Simulation summary

an unsupported 8-cation-layer (101) slab cleaved from ferroelectric o-HfO2 (Pca21) (polar direction c, 36 Å² surface cell with 1 H⁺ attached to the negative face and 1 F⁻ to the positive face) was studied in r2SCAN+rVV10 (remark: not checked against measurements; sensitive to the arrangement of H), where its vacuum level at the polarization's positive face minus that at its negative face equals 0.88 eV and its change in ionisation energy from the bare film (from the bulk band edge, mean of both faces) equals -0.17 eV.